[diffusion Monte Carlo on cohesion (with LDA's fixed nodes, against r²SCAN)] Mg2CdZnO4 (I-42m, tetragonal): correction by diffusion Monte Carlo to the cohesive energy = -0.05 eV per atom
[diffusion Monte Carlo on cohesion (with LDA's fixed nodes, against r²SCAN)] BaSiO3 (P212121): correction by diffusion Monte Carlo to the cohesive energy = -0.02 eV per atom